DFT results

According to r2SCAN meta-GGA, an O atom (neighbours In at 2.09 Å (which has 5 O), In at 2.12 Å (4 O), In at 2.18 Å (6 O), In at 2.53 Å (6 O); 2.87 Å from the defect) at interstitial H (charge -1; as H on metal; nearest metals In at 1.7 Å, Zn at 2.3 Å, Ga at 3.0 Å, In at 3.4 Å and In at 3.4 Å) in non-crystalline In–Ga–Zn oxide with [In]:[Ga]:[Zn] = 2:1:1 (remark: such values missed their lab check; a learned potential made the glass; usually not the lowest form at this charge) has a ¹⁷O NMR quadrupolar coupling parameter C_Q of 3.52 MHz and a quadrupole asymmetry parameter η of 0.33.